Computed values

We ran DFT-HSE06 on Zn4SSeTe2 (space group I-42m) (remark: doubtful: it includes the strain energy of another functional's geometry) and found that its formation energy per atom is -0.7 eV atom⁻¹.

When InPSnS (space group R3m) is calculated with AM05, the calculated Eg is 0.0 eV.

When Cs₂SnClBr₅ (space group I4mm) is calculated with DD-r2SCANH, the calculated Eg is 4.4 eV.

When the Sc-Zr-Ti-Co compound Sc₃ZrTi₂Co₆ (space group Cmmm) is calculated with DFT-r2SCAN (remark: doubtful), the calculated density is 6.243 g/cm³, the mean distance to the closest neighbouring atom is 2.615 Å, the lattice parameter a is 4.370 Å, the b-axis length is 13.12 Å, the unit-cell parameter c is 6.265 Å and the mean interatomic distance between titanium and its 8 nearest neighbouring atoms is 2.614 Å.